DFT results

unsupported 6-cation-layer HfO2 (001) slab cleaved from the tetragonal P42/nmc phase, reference cell for hkl: 3.6 × 3.6 × 5.2 Å, adsorbate loading per face: 2 NH3 per 25 Å²
functional: LDA on r2SCAN+rVV10 geometries
remark: not checked against measurements
energy of the uncleaved crystal above the bulk monoclinic phase (space group P21/c): 114.6 meV per cation

a free-standing (100) film of 4 cation layers cut from tetragonal (P42/nmc) ZrO2, indexed on a 3.6 × 3.6 × 5.2 Å cell, bare
functional: r2SCAN+rVV10
remark: not checked against measurements
energy of the uncleaved crystal above the bulk monoclinic phase (space group P21/c): 60.9 meV per cation

a free-standing (112) film of 7 cation layers cut from tetragonal (P42/nmc) Hf0.5Zr0.5O2, indexed on a 3.6 × 3.6 × 5.2 Å cell, Hf and Zr in alternate planes, bare
functional: r2SCAN+rVV10
remark: not checked against measurements
energy of the uncleaved crystal above the bulk monoclinic phase (space group P21/c): 94.9 meV per cation